Calculations on interstitial H near the interface of amorphous ZrO2 on amorphous Al2O3 (2.8 Å into the amorphous ZrO2 from interface 1, bonded to 1 O at charge +1, bonded to 2 Zr at charge -1) with r²SCAN (remark: one site in one model; a metastable level in HSE06; the H stays a proton, with its electrons on the stack's own atoms; the same calculation in HSE06 missed its lab check) yield a thermodynamic transition level ε(0/-1) relative to the valence band maximum of amorphous ZrO2 of 2.49 eV.